Simulation summary

In<sub>2</sub>PdY (I4mm) was studied in r2SCAN meta-GGA, where its electrons per atom (filled shells, In 5p) equals 2.2 and its band centre from the Fermi level (filled shells, In 5p) equals -2.77 eV.

Within r2SCAN meta-GGA, V4SiC3 (P63/mmc) is found to have an electrons per atom (filled shells, V 3d) of 3.9, a band centre from the Fermi level (filled shells, V 3d) of -3.44 eV, an electrons per atom (filled shells, Si 3p) of 2.8, a band centre from the Fermi level (filled shells, Si 3p) of -4.33 eV, an electrons per atom (filled shells, C 2p) of 3.3 and a band centre from the Fermi level (filled shells, C 2p) of -4.78 eV.

SnZnAuZr (Pmmm) was studied in r2SCAN meta-GGA, where its electrons per atom (filled shells, Sn 5s) equals 1.5, its band centre from the Fermi level (filled shells, Sn 5s) equals -8.06 eV, its electrons per atom (filled shells, Sn 5p) equals 3.1 and its band centre from the Fermi level (filled shells, Sn 5p) equals -3.68 eV.

Na4Y3BiO8 (R-3m) was studied in r2SCAN meta-GGA, where its electrons per atom (filled shells, Y 4d) equals 1.3, its band centre from the valence band top (filled shells, Y 4d) equals -3.02 eV, its electrons per atom (filled shells, Bi 6s) equals 1.7, its band centre from the valence band top (filled shells, Bi 6s) equals -8.22 eV, its electrons per atom (filled shells, Bi 6p) equals 1.4 and its band centre from the valence band top (filled shells, Bi 6p) equals -4.06 eV.

Ba4Sn2Bi5 (P2/m) was studied in r2SCAN+rVV10, where its electrons per atom (filled shells, Bi 6s) equals 1.9, its band centre from the Fermi level (filled shells, Bi 6s) equals -10.64 eV, its electrons per atom (filled shells, Bi 6p) equals 3.8 and its band centre from the Fermi level (filled shells, Bi 6p) equals -2.10 eV.

Ac<sub>2</sub>CeTl<sub>3</sub>Te<sub>6</sub> (C2/m) was studied in r2SCAN+rVV10, where its electrons per atom (filled shells, Tl 6s) equals 1.9, its band centre from the valence band top (filled shells, Tl 6s) equals -4.84 eV, its electrons per atom (filled shells, Tl 6p) equals 1.0, its electrons per atom (filled shells, Ce 5d) equals 1.8, its electrons per atom (filled shells, Ce 4f) equals 1.2 and its band centre from the valence band top (filled shells, Ce 4f) equals -0.13 eV.

Mo<sub>3</sub>Te<sub>2</sub>Se<sub>7</sub>Br<sub>10</sub> (P-1) was studied in r2SCAN+rVV10, where its electrons per atom (filled shells, Mo 4d) equals 5.1, its band centre from the valence band top (filled shells, Mo 4d) equals -2.59 eV, its electrons per atom (filled shells, Te 5s) equals 1.9, its band centre from the valence band top (filled shells, Te 5s) equals -11.44 eV, its electrons per atom (filled shells, Te 5p) equals 3.1 and its electrons per atom (filled shells, Se 4p) equals 4.0.

CuTiSn2S5 (Cmc21) was studied in r2SCAN+rVV10, where its electrons per atom (filled shells, Cu 3d) equals 9.6, its band centre from the Fermi level (filled shells, Cu 3d) equals -2.48 eV, its electrons per atom (filled shells, Ti 3d) equals 2.7, its band centre from the Fermi level (filled shells, Ti 3d) equals -2.99 eV, its electrons per atom (filled shells, Sn 5s) equals 1.7 and its band centre from the Fermi level (filled shells, Sn 5s) equals -5.83 eV.

Within r2SCAN meta-GGA, Au14SnAs (Amm2) is found to have an electrons per atom (filled shells, Au 5d) of 9.7, a band centre from the Fermi level (filled shells, Au 5d) of -4.35 eV, an electrons per atom (filled shells, Sn 5s) of 1.6, a band centre from the Fermi level (filled shells, Sn 5s) of -7.39 eV, an electrons per atom (filled shells, Sn 5p) of 2.7 and a band centre from the Fermi level (filled shells, Sn 5p) of -4.54 eV.

Within r2SCAN meta-GGA, SnZn<sub>2</sub>BaSi (I4mm) is found to have an electrons per atom (filled shells, Ba 5p) of 6.0, a band centre from the Fermi level (filled shells, Ba 5p) of -13.88 eV, an electrons per atom (filled shells, Zn 3d) of 10, a band centre from the Fermi level (filled shells, Zn 3d) of -7.70 eV, an electrons per atom (filled shells, Sn 5s) of 1.6 and a band centre from the Fermi level (filled shells, Sn 5s) of -7.74 eV.

AlV<sub>4</sub>C<sub>2</sub>P (P-6m2) was studied in r2SCAN meta-GGA, where its electrons per atom (filled shells, V 3d) equals 3.9, its band centre from the Fermi level (filled shells, V 3d) equals -2.91 eV, its electrons per atom (filled shells, Al 3p) equals 2.3, its band centre from the Fermi level (filled shells, Al 3p) equals -3.37 eV, its electrons per atom (filled shells, C 2p) equals 3.3 and its band centre from the Fermi level (filled shells, C 2p) equals -4.68 eV.

Within r2SCAN meta-GGA, Mn<sub>2</sub>Cu<sub>3</sub>Sr<sub>4</sub>O<sub>4</sub>S<sub>4</sub> (Ibam) is found to have an electrons per atom (filled shells, Cu 3d) of 9.8, a band centre from the Fermi level (filled shells, Cu 3d) of -2.40 eV, an electrons per atom (filled shells, Mn 3d) of 5.1, a band centre from the Fermi level (filled shells, Mn 3d) of -3.75 eV, an electrons per atom (filled shells, O 2p) of 5.2 and a band centre from the Fermi level (filled shells, O 2p) of -4.50 eV.